Computed values

## CaAg4As2 (space group R-3m)
r²SCAN results
density of states within about 0.2 eV of the Fermi energy: 0.090 states/eV per atom

## ZrGeSb (space group P4/nmm), -1% uniaxial strain along [001]
DFT-LDA results
density of states within about 0.2 eV of the Fermi energy: 0.347 states/eV per atom
strain energy: 1.217 meV/atom
uniaxial stress σ (positive in tension): -1.996 GPa

## ordered Zr0.5Ti0.5C (space group P-3m1)
r2SCAN-L results
density of states within about 0.2 eV of the Fermi energy: 0.163 states/eV per atom

## Al2Co3Zr (space group P4/mmm)
rVV10 results
density of states within about 0.2 eV of the Fermi energy: 0.584 states/eV per atom

## Rh2LiSi (space group Fm-3m)
SCAN results
density of states within about 0.2 eV of the Fermi energy: 0.218 states/eV per atom
Fermi-surface average of v_F: 9.908 10⁵ m/s

## Fe2ZrSi2 (space group I4/mmm)
GGA-PBEsol results
density of states within about 0.2 eV of the Fermi energy: 0.763 states/eV per atom

## GaIn3Y4Se2 (space group Pm), +0.8% uniaxial strain along [010]
r²SCAN results
density of states within about 0.2 eV of the Fermi energy: 0.214 states/eV per atom
strain energy: 0.506 meV/atom
uniaxial stress σ (positive in tension): 0.806 GPa

## Hf2CuAs3 (space group P-4m2), on the lattice of CuHf2Sb3
GGA-PBEsol results
density of states within about 0.2 eV of the Fermi energy: 0.436 states/eV per atom

## GaTi6Si (space group P-6m2)
WC results
density of states within about 0.2 eV of the Fermi energy: 0.761 states/eV per atom

## Ga2ZnCaSi (space group Imm2)
GGA-PBEsol results
density of states within about 0.2 eV of the Fermi energy: 0.216 states/eV per atom
Drude plasma energy ħω_p averaged over directions: 4.765 eV
orientation-averaged ρλ product: 20.01 10⁻¹⁶ Ω m²

## C54 TiSi2 (space group Fddd), +1.6% biaxial strain in the (100) plane, other dimensions held
r2SCAN+rVV10 results
density of states within about 0.2 eV of the Fermi energy: 0.357 states/eV per atom
strain energy: 8.212 meV/atom
⟨σ_∥⟩ (tension positive): 5.992 GPa

## Ga2HgSc3 (space group P4/mmm)
GGA-PBEsol results
density of states within about 0.2 eV of the Fermi energy: 0.633 states/eV per atom
isotropic shear modulus μ (Hill approximation): 36.76 GPa
Hill-averaged Young's modulus: 96.59 GPa
single-crystal elastic constant C11: 111.8 GPa
single-crystal elastic constant C12: 66.54 GPa
single-crystal elastic constant C13: 80.18 GPa

## Sn4NiIr (space group P4/mmm)
GGA-PBEsol results
density of states within about 0.2 eV of the Fermi energy: 0.340 states/eV per atom
isotropic shear modulus μ (Hill approximation): 40.81 GPa
Hill-averaged Young's modulus: 109.1 GPa
single-crystal elastic constant C11: 161.5 GPa
single-crystal elastic constant C12: 90.42 GPa
single-crystal elastic constant C13: 80.08 GPa

## Al2RhNb (space group P4/mmm)
DFT-LDA results
density of states within about 0.2 eV of the Fermi energy: 0.381 states/eV per atom

## tetragonal Heusler FeRh2Sb
PBEsol+SOC results
density of states within about 0.2 eV of the Fermi energy: 0.865 states/eV per atom
largest atomic spin magnetic moment: 2.861 μB
magnitude of the largest atomic orbital magnetic moment: 0.078 μB

## Pb2NiZnY (space group I-4m2)
r2SCAN+rVV10 results
density of states within about 0.2 eV of the Fermi energy: 0.271 states/eV per atom